Calculated properties

We ran LDA on the (010) surface of PbCd2ZnSe4 (Cm) (10.6 Å film) and found that its ionization potential is 5.22 eV.

We ran HSE12s on a (100)-oriented surface of LaPtPdGa2 (P4/nmm, tetragonal) (4.3 Å thin film) (remark: doubtful) and found that its density of states within about 0.2 eV of the Fermi energy is 0.464 states/eV per atom.

When a (001)-oriented surface of Pt4Cu5 (I4/mmm, tetragonal) (3.8 Å thin film) is calculated with r2SCAN, the mean nearest-neighbour distance is 2.553 Å, the separation of the film's two opposite outermost atomic planes is 1.894 Å and the min. internuclear distance is 2.543 Å.

When the H(i)^0 defect in Ta13W3 (Amm2, orthorhombic) (32 atoms/cell) is calculated with HSE06, the density of states within about 0.4 eV of the Fermi energy is 0.871 states/eV per atom.